| crystal | system | functional | remark | result |
|---|---|---|---|---|
| hafnon (HfO4Si) | interstitial tantalum (Ta_i) diffusion, path: the lowest for long-range travel along one line, charge +2 | PBEsol | a rival form or path lies close; not checked against measurements | migration volume (positive if pressure raises the barrier) 1.2 Å³ |
| low quartz (O2Si) | (F_O–Al_Si) defect complex, ground-state structure at each charge state q | HSEsol | not checked against measurements | lowest principal value of the elastic dipole (positive if it expands the crystal) (charge 0) 0.5 eV; middle principal value of the elastic dipole (positive if it expands the crystal) (charge 0) 1.5 eV; highest principal value of the elastic dipole (positive if it expands the crystal) (charge 0) 3.3 eV |